First-principles data

formula; symmetry; system; theory; remark; result
a-InGaZnO (In:Ga:Zn = 2:1:3); -; O atom (of those within 4 Å) whose 1s level changes most at interstitial H (charge -1); HSE06 on r2SCAN geometries; "such values missed their lab check; a learned potential made the glass; some sites aren't minima in HSE06; some sites include a lasting rearrangement of the glass; most sites probably have a lower form"; "average magnitude of C_Q = e²qQ/h for ¹⁷O across 28 sites 3.86 MHz; min abs(C_Q) of ¹⁷O over 28 sites 1.00 MHz; highest absolute value of C_Q(¹⁷O) across 28 sites 6.08 MHz; 1σ variation over 28 sites in the unsigned ¹⁷O NMR quadrupolar coupling C_Q 1.28 MHz; mean abs(C_Q) of ¹⁷O bonded to 1 Ga and 3 Zn (3 sites) 3.02 MHz; mean abs(C_Q) of ¹⁷O bonded to 2 In and 1 Ga (3 sites) 4.98 MHz"
EtOH adsorbed on fluorinated anatase TiO2(001), with 4.7 terminal F per nm²; -; coverage 0.78 per nm², intact; r2SCAN+rVV10; "not checked against measurements; the real surface's reconstruction is left out"; Ead (negative values indicate attraction to the surface) -1.34 eV
polar orthorhombic Hf₀.₅Zr₀.₅O₂ (space group 29) with cation-site Sr at 6.25% and compensating O vacancies on 3.12% of the O sublattice; -; (001) epitaxial film, biaxial strain of +2%, alloy modelled by one Hf₁₅Zr₁₅Sr₂O₆₂ SQS, spatially uniform switching by oxygen transit through the metal planes, via Pbcm; r2SCAN+rVV10; "this method missed its lab check; real films switch at far lower fields"; "ideal coercive field from the steepest point of the switching energy profile, forward 16.6 MV/cm; homogeneous-switching coercive field from the path's steepest slope, backward 16.8 MV/cm"
O vacancy near the interface of ZrO₂/SiO₂ on the (001) surface of Si; -; second SiO₂/ZrO₂ interface (3), 1.7 Å into the amorphous SiO₂, at a site bonded to 2 Si; HSE06; "one site in one model; this method missed its lab check"; isotropic Si-29 hyperfine coupling constant of the atom with the largest spin density, charge state +1 -1108.7 MHz
Mo(CH₂CHCHCH₂)₃* → Mo(CH₂CHCHCH₂)₂(CH₂CHCCH₂)* + H* on Mo(110) precovered with 9.1 CO/nm²; -; surface cell area 1.75 nm²; r2SCAN+rVV10//rev-vdW-DF2; "the same calculation in rev-vdW-DF2 missed its lab check on clean surfaces' barriers; the program warned about an electronic state; includes a transfer of charge that depends on the cell, and is probably overstated"; forward barrier Ea,fwd, referenced to the adsorbed reactant 0.94 eV
fluorinated monoclinic HfO₂(001) surface with 7.6 bridging F atoms per nm²; -; C atom (bonded to H, 2 C and Ru, and to Hf of the surface) of intact adsorbed Ru(EtCp)2, areal coverage of 0.95 per square nanometer; r2SCAN on r2SCAN+rVV10 geometries; "one of several forms of this termination; the surface is metastable, as it has a lower form"; "ground-state Bader charge of C -0.32 e; Bader charge of C with the core hole (hole charge included) -1.29 e; adsorbate's uptake of Bader electrons in response to core ionisation (overstates the charge transfer) 0.10"
•Ge≡Ge3 defect near the GeO₂/Ge(001) interface; -; 1.5 Å into the Ge from interface 2, total charge 0, reaction: Ge• + HCl → Ge-Cl + H; HSE06; "one path at one site in one model; the released atom ends up bonded, not free; an end point may not be fully relaxed; the path dips below its start; the reactants have a lower arrangement; not checked against measurements"; energy of the initial state with respect to the neutral dangling bond plus free HCl 1.41 eV
gaseous Pd(OH)(dmap)⁺; -; doublet, cation of: (1-dimethylamino-2-propoxo)(hydroxo)palladium; ωB97X-D3(BJ); the ion is at best metastable; "Hirshfeld charge on Pd 0.88 e; Hirshfeld (stockholder) charge of coordinated OH -0.22 e; Hirshfeld charge on the 1-dimethylamino-2-propoxo ligand 0.34 e; net Hirshfeld spin population at the Pd site 0.43; Hirshfeld spin density on the hydroxide ligand 0.21; Hirshfeld spin population on the 1-dimethylamino-2-propoxo ligand 0.36"
O vacancy in amorphous In–Ga–Sn–O with a cation ratio In:Ga:Sn of 4:1:1; -; O site coordinated to 3 In, mean of 3 sites; HSE06; "a learned potential made the glass; not checked against measurements; the RPA puts such levels lower in energy; leaves out sites that trap nothing; some of its traps are shallow in r2SCAN, and may ionise in a larger cell"; (+2/0) charge transition level below the conduction band minimum, after any downhill hop in each charge state -0.86 eV
a 3-atom Ru cluster on bare monoclinic WO3(001); -; lowest flat-lying form; r2SCAN+rVV10; -; "r_min(Ru-Ru) within the cluster 2.27 Å; minimum distance to surface O atoms 1.97 Å; net atomic charge summed over the cluster, Bader method 1.56 e; μ_spin(cluster), Hirshfeld 5.6 μ_B; cluster/support interaction energy with the isolated cluster kept at its adsorbed geometry (positive for attraction) 5.57 eV"
the transition state for diffusion of Cl into the Ti(0001) surface; -; 1.9 Cl atoms/nm², between its most stable site on the surface and that up to 2.15 Å deep; rev-vdW-DF2; magnetic, but relaxed without spin; "height h of Cl above the top atoms of the bare surface -0.14 Å; Cl–Ti nearest-neighbour distance 2.29 Å; net charge on chlorine (Bader partitioning) -1.13 e"
α-Al₂O₃; -; Ga-H pair (Ga_Al–Hᵢ), charge 0, spin 1/2, about C3 symmetry, nucleus: Ga with 1 H at 1.86 Å and 6 O at 1.93 to 2.05 Å, part of the defect, 1.86 Å from the atom with the most spin; r2SCAN on HSE06 geometries; "this charge is never the stable one; the isotropic part lacks core polarization; in a test radical the isotropic part was over 25% off the all-electron value"; "isotropic hyperfine parameter a(⁶⁹Ga) -122 MHz; anisotropic part (A∥ − a_iso)/2 of the ⁶⁹Ga hyperfine interaction 12.2 MHz"
ZrSiO4; I41/amd; Y on Zr's site next to Y on Zr's site, charge -1, spin 1/2, about Cs symmetry, nucleus: Zr with 8 O at 2.12 to 2.30 Å, 4.1 Å from the atom with the most spin; r2SCAN on HSE06 geometries; "the isotropic part is numerically unsure by about 3 MHz; the isotropic part lacks core polarization; in a test radical the isotropic part was over 25% off the all-electron value"; a_iso(⁹¹Zr) 1.48 MHz
bulk GaF3; R-3c; etch reaction GaF3(s) + 3 C2H6(g) → Ga(C2H5)3(g) + 3 HF(g); RPBE//r2SCAN+rVV10; only r2SCAN+rVV10 has a lab check's verdict; overall energy of reaction per atom etched 4.30 eV
free-standing (0001) film of 6 cation layers cut from hexagonal (P-3m1) La₂O₃; -; indexed with a 3.9 × 3.9 × 6.1 Å unit cell, 2×2 lateral cell, unpassivated faces, 2 Sr at La sites plus 1 vacant O site per 53 Å² cell, dopants in the innermost layers; LDA on r2SCAN+rVV10 geometries; not checked against measurements; "solution energy (taking up rock-salt SrO and giving off hexagonal La2O3) 0.666 eV per Sr; magnitude of the dopant-induced change in the vacuum potential step across the slab 0.19 eV"
bare (110)-oriented tantalum surface; -; "surface Ta atom (bonded to H and 10 Ta, and to Si of the adsorbate; 0.1 Å above the adsorbate-free surface's top heavy atom; Ta-Ta 2.75 to 3.60 Å, Ta-adsorbate Si 2.50 Å) beside reacted SiH3(NiPr2) (split into C6H14NSi (on Ta) and 3 × H (on Ta)), areal coverage of 0.81 per square nanometer"; r2SCAN+rVV10; other products may be lower; bond length d(Ta-H) 2.01 Å
O interstitial near the amorphous ZrO₂/amorphous Al₂O₃ interface; -; z = 2.7 Å into a-ZrO₂ (z = 0 at interface 1), bonding neighbors: q = +2, 1 Al + 1 O, and q = -2, 3 Al; TASK; "one site in one model; a metastable level in HSE06; the glass itself may hold the carrier; includes a wider rearrangement of the stack; the defect moves or rebonds away from this site; not converged with the cell's size; its depth differs with its charge; the same calculation in HSE06 missed its lab check"; thermodynamic charge-state transition energy (0/-1) measured from the valence band top of amorphous ZrO₂ 0.82 eV
F-decorated O vacancy near the SiO₂/Si(001) interface in model 3; -; within non-crystalline SiO₂, 5.6 Å from interface no. 1; HSE06; one site in one model; "net spin moment, q = -1 0.00 μ_B; distance from the F atom to its nearest bonded neighbor, Si, in the -1 charge state 1.701 Å; q_IAO(F), charge state -1 -0.59 e"
bare (111) face of Cu₂O; -; Br atom (bonded to Cu of the surface) of reacted HBr (split into Br (on Cu) and H (on O)), areal coverage of 0.81 per square nanometer; PBEsol ΔSCF on r2SCAN+rVV10 geometries; "its lab check passed, but had no case like this; another termination may be more stable; the surface is metastable, as it has a lower form; includes a rearrangement of the slab; other products may be lower"; Br 3d5/2 binding energy (referenced to the vacuum level of the adsorbate-free surface, calibrated to one measured line) 73.63 eV
a-InGaZnO (In:Ga:Zn = 1:4:1); -; "Ga atom (with a share of the trapped electrons; neighbours O at 1.91, 1.98 and 2.02 Å; nearest metal Ga at 2.65 Å; 1.55 Å from the defect) at an O vacancy holding one H (charge -1; as H on metal; the missing O was bonded to 2 Ga and 1 Zn; nearest metals Ga at 1.5 Å, Ga at 1.5 Å, Zn at 2.1 Å, Zn at 3.5 Å and Zn at 3.6 Å)"; r2SCAN ΔSCF; "not checked against measurements; a learned potential made the glass; metals trap two of the electrons, and in HSE06 such forms are almost never as stable as charge +1; without the cell's charged background, about 0.2 eV higher per unit of positive charge"; Ga 2p XPS binding energy shift vs. the mean over Ga atoms in the defect-free film -0.54 eV
wurtzite AlN; P63mc; Au on Al's site, net spin 2 μB at charge +2 and 3 μB at charge +1; DD-r2SCAN; such values missed their lab check; "vertical emission energy for recombination of a conduction band electron with the defect in charge state +2 5.44 eV; vertical excitation energy from the VBM to the defect level, initial charge state +2 1.21 eV"
hydroxylated m-ZrO₂(1̄11) at a bridging OH coverage of 4.5 nm⁻²; -; "surface O atom (bonded to 2 Zr, and to Zr of the adsorbate; 0.3 Å below the adsorbate-free surface's top heavy atom) beside the adsorbed product of the step O-H* + ZrBr4 → O-ZrBr3* + HBr, areal coverage of 0.75 per square nanometer"; r2SCAN on r2SCAN+rVV10 geometries; the product may have lower forms; "ground-state Bader charge of O -1.28 e; Bader charge of O with the core hole (hole charge included) -0.80 e"
Hf–N bond cleavage in Hf(OH)₃-NHHf(OH)₃ (a cluster model of the oxidized hafnium nitride surface) by F⁻ in aqueous solution; -; 3 additional explicit water molecules, 1 M etchant, pathway in which the metal first binds the incoming group; ωB97M-V/C-PCM//B3LYP-D4; "this method missed its lab check; the metal has fewer neighbors than in many solids, so may react far more easily than its film; the metal may hold too few waters; ωB97M-V's barriers on metals are below measured ones; forms with a further bridge, which can be much lower, were left out"; "ΔG‡(25 °C, largest rise from reactants or any earlier minimum) 66.4 kJ/mol; per-bond log10 TST rate (rate in s⁻¹) for 1 M etchant at T = 25 °C 1.2"
N dangling bond (backed by two Si) with S in place of the N near the interface of Si₃N₄ on the polar faces of GaN; -; amorphous Si₃N₄ on GaN(0001̄) (N face), interface no. 2, 2.5 Å from the interface into the Si₃N₄; HSE06; one site in one model; "net spin moment, q = +1 1 μ_B; distance from the S atom to its nearest bonded neighbor, Si, in the +1 charge state 2.079 Å; q_IAO(S), charge state +1 -0.30 e; largest Hirshfeld atomic magnetic moment, on S, in charge state +1 0.55 μ_B"
amorphous In-Zn oxide (In:Zn = 2:1); -; "O atom (bonded to 3 In and 1 Zn; 2.64 Å from the defect) at an O vacancy holding two H (charge 0; as two H on metals; the missing O was bonded to 2 In and 2 Zn; nearest metals Zn at 2.1 Å, In at 2.3 Å, In at 2.5 Å, In at 3.0 Å and Zn at 3.3 Å)"; LAK on r2SCAN geometries; "such values missed their lab check; a learned potential made the glass; includes a lasting rearrangement of the glass"; ¹⁷O quadrupole coupling constant (C_Q) 3.50 MHz
In-Ga-O in the amorphous phase (In:Ga at. ratio 2:1); -; O atom (bonded to 4 In at 2.07 to 2.44 Å), defect-free, melt-quenched sample 8; HSE06 on r2SCAN geometries; "such values missed their lab check; a learned potential made the glass"; ¹⁷O quadrupole coupling constant (C_Q) -0.86 MHz
rutile GeO2; P42/mnm; Al on Ge's site next to N on O's site, charge +1, spin 1/2, about C1 symmetry, nucleus: Al with 5 O at 1.76 to 1.97 Å and 1 N at 1.89 Å, part of the defect, 1.89 Å from the atom with the most spin; HSE06; this charge is never the stable one; "²⁷Al quadrupolar coupling constant 6.39 MHz; nuclear quadrupole coupling asymmetry η 0.89; Voronoi spin population of the atom 0.000 electrons; net s-electron spin within the atom's projector augmented-wave sphere -0.002 electrons; spin-up minus spin-down p occupation in the atom's PAW sphere -0.001 electrons; d contribution to the site's PAW-sphere spin magnetisation 0.001 electrons"
orthorhombic nickel silicide Ni₂Si; Pnma; Y in solid solution, chemical-potential range limited by precipitation of the pure elements or by vacancies forming spontaneously, without other compounds as competing phases; RPBE on r2SCAN geometries; "the same calculation in r2SCAN missed its lab check; this route is in doubt"; "equilibrium activation energy for diffusion by the Ni vacancy mechanism, relative to its most stable site (Ni-rich limit) 3.49 eV; activation energy for Ni-vacancy-mediated diffusion at equilibrium under Si-rich conditions, referenced to the most stable site 1.32 eV"
amorphous In-Ga-Zn oxide (In:Ga:Zn = 10:1:1); -; "Ga atom (bonded to 4 O; 2.87 Å from the defect) at interstitial H (charge -1; as H on metal; nearest metals In at 1.9 Å, In at 2.2 Å, Ga at 2.9 Å, Zn at 2.9 Å and In at 3.1 Å)"; HSE06 on r2SCAN geometries; "such values missed their lab check; a learned potential made the glass; usually not the lowest form at this charge"; quadrupole interaction constant C_Q of the ⁷¹Ga nucleus -18.0 MHz
decomposition of surface-bound RhH(CO)₄ to surface-bound Rh(CO)₄ and H on Rh(111) with 7.9 coadsorbed O atoms per nm²; -; surface cell area 1.01 nm²; harmonic transition-state theory on optB88-vdW//rev-vdW-DF2; "the same calculation in rev-vdW-DF2 missed its lab check on clean surfaces' barriers; a ligand is bound by another atom than usual; the layer rearranges into a higher form than its reference, and a lower one may exist; an adsorbed state may be short-lived; it may split as it lands; the search may have missed a lower arrangement of the layer; the saddle is mainly another motion than the bond's breaking; may be too fast, as any rise to the separated fragments isn't counted"; "log10 of the forward rate constant in s⁻¹ at 200 °C 13.0; log10 of the forward rate constant in s⁻¹ at 300 °C 13.1; log10 of the forward rate constant in s⁻¹ at 400 °C 13.1"
LiNbO3; R3c; LiNbO3-type structure, in compression along [0001], other stresses relaxed; r2SCAN; past the first instability in r2SCAN; volumetric strain (expansion positive) under 16% compressive strain -8.2 %
hafnon (HfSiO₄); -; substitutional Sb impurity at the Hf site (SbHf), charge 0, spin 1/2, about D2d symmetry, nucleus: Si with 4 O at 1.62 to 1.63 Å, 3.63 Å from the atom with the most spin, mean of 4 alike; PBEsol on HSE06 geometries; "this charge is never the stable one; the isotropic part lacks core polarization"; "isotropic ²⁹Si hyperfine parameter A_iso -14.5 MHz; ²⁹Si dipolar hyperfine coupling T (A∥ = a_iso + 2T) -1.57 MHz"